Task: estimate the r2SCAN+rVV10 result for a neutral vacant La site (VLa) (13-fold site) in trigonal La9Co2Sn3 intermetallic (No. 164) (28-atom cell, from the pure elements).
Answer: ΔEf 1.46 eV

Task: estimate the revTPSS result for a neutral Se self-interstitial (Se_i) in orthorhombic Ge7Se7SnTe (No. 25) (32-atom cell, from the pure elements) (remark: doubtful: it includes the strain energy of another functional's geometry).
Answer: ΔEf 1.59 eV

Task: estimate the DFT-HSE06 result for a neutral Ta-on-Ru antisite (next to 4 Nb, 5 Ru and 4 Ta) in TiTaNbRu3 (P4mm) (24-atom cell, from the pure elements) (remark: doubtful: it includes the strain energy of another functional's geometry).
Answer: ΔEf 0.56 eV

Q: What does DFT-r2SCAN give for a neutral Al vacancy in Ba2Au3Zn4Al (P-4m2) (40-atom cell, from the pure elements)?
A: The ΔEf is 0.79 eV.

Q: What does DFT-HSE06 give for a neutral vacant Pd site (VPd) (10-fold site) in pašavaite (Pb2Pd3Te2) (28-atom cell, from the pure elements) (remark: doubtful: it includes the strain energy of another functional's geometry)?
A: The ΔEf is 1.13 eV.

Q: What does DFT (LDA) give for a neutral Y self-interstitial (Y_i) in tetragonal yttrium zirconium arsenide (YZrAs) (No. 139) (30-atom cell, from the pure elements) (remark: doubtful: it includes the strain energy of another functional's geometry)?
A: The ΔEf is 3.68 eV.

Task: estimate the DFT-HSE06 result for neutral antisite Pt on the Mg sublattice (PtMg) in cubic MgHfPtPd intermetallic (No. 216) (32-atom cell, from the pure elements) (remark: doubtful: it includes the strain energy of another functional's geometry).
Answer: ΔEf 0.04 eV

Task: estimate the PET-OMat-S (machine-learned potential) result for neutral antisite Ta on the Ru sublattice (TaRu) (next to 4 Ta and 4 Ti) in trigonal Ti3Ta2NbRu6 intermetallic (No. 164) (36-atom cell, from the pure elements).
Answer: ΔEf 0.36 eV

Task: estimate the r2SCAN+D3(BJ)-ATM+SOC result for a neutral Se vacancy (site 3 of 6) in MgCd3Zn2Se6 (P3m1) (48-atom cell, from the pure elements) (remark: doubtful: it includes the strain energy of another functional's geometry).
Answer: ΔEf 3.23 eV

Q: What does DFT-r2SCAN give for a neutral vacant Sr site (VSr) in tetragonal SrY3Zn4 intermetallic (No. 123) (32-atom cell, from the pure elements)?
A: The ΔEf is 1.81 eV.

Q: What does r2SCAN+rVV10 give for a neutral Co vacancy (9-fold site) in Hf2Co12Si7 (P-6) (42-atom cell, from the pure elements) (remark: doubtful: it includes the strain energy of another functional's geometry)?
A: The ΔEf is 1.51 eV.

Task: estimate the SevenNet-0 (machine-learned potential) result for a neutral Te self-interstitial (Te_i) in triclinic MgSe2Te6Zn7 (No. 1) (32-atom cell, from the pure elements).
Answer: ΔEf 1.66 eV